First-principles data

When CuAg3Br2Cl6 in Cm is calculated with r2SCAN+D3(BJ), the volume is 24.1 Å³ per atom. When YMn2Si in R3m, rhombohedral is calculated with MACE-MPA-0 (machine-learned potential), the bulk modulus is 104 GPa. We ran BEEF-vdW on the (110) facet of tetragonal Mg$_{5}$Pd$_{4}$Sn in P4/mmm (8.8 Å film) and found that its work function is 4.16 eV. When a silver substitutional on tellurium (6-fold site) in rhombohedral Te$_{4}$O$_{9}$ in R$\bar{3}$ (1 in 8) is calculated with r2SCAN+D3(BJ), the net spin moment of the cell is 0.999 μB and the largest spin moment on one atom is 0.072 μB. When a mercury substitutional on indium (site 4 of 4) in tetragonal Ca$_{2}$LaIn$_{9}$ in P4/mmm (1 in 18) is calculated with r²SCAN, the density of states within about 0.4 eV of the Fermi level is 0.469 states/eV per atom. We ran PET-OMat-S (machine-learned potential) on a neutral vacancy on the indium sublattice (next to 3 N and 1 P) in trigonal In$_{2}$Al$_{2}$NP$_{3}$ in P3m1 (32-atom cell, from the pure elements) and found that its defect formation energy is 4.41 eV. When a chlorine substitutional on tellurium in hexagonal Sc$_{3}$As$_{2}$Te in P6$_{3}$/mmc (1 in 8) is calculated with PBEsol, the density of states within about 0.4 eV of the Fermi level is 0.307 states/eV per atom. When a slab cut parallel to the (010) plane of Mg$_{2}$CuNiGe$_{2}$ (about 12 Å thick ({001} on the underlying tetragonal axes), with Zn for the outermost Mg) is calculated with PBEsol, the mean distance to the nearest neighbour is 2.496 Å, the height between the outermost atoms is 9.436 Å and the distance from a replaced site to the nearest atom of the rest of the film is 2.468 Å. We ran HSE06 on a platinum substitutional on calcium in cubic pyrochlore Ca$_{2}$Ta$_{2}$O$_{7}$ (1 in 8) (remark: doubtful: the run may have ended in a false, metastable or unconverged electronic or spin state) and found that its theoretical widest gap near the Fermi level is 0.933 eV, its theoretical gap between filled and empty levels is 0.000 eV and its largest spin moment on one atom is 1.360 μB. We ran rev-vdW-DF2 on rhombohedral Ru$_{2}$PtNiAl$_{4}$ in R$\bar{3}$m (remark: doubtful: it includes the strain energy of another functional's geometry) and found that its energy of formation is -0.77 eV per atom. When monoclinic ordered Bi$_{2}$S$_{1.5}$Te$_{1.5}$ in Cm is calculated with r2SCAN+D3(BJ), the lattice constant a is 7.264 Å, the lattice constant b is 4.194 Å and the lattice constant c is 19.98 Å. We ran optPBE-vdW on the (110) facet of tetragonal Ba$_{4}$Mg$_{5}$Y in P4/mmm (11.6 Å film) (remark: doubtful: it includes the strain energy of another functional's geometry) and found that its surface energy is 0.52 J/m².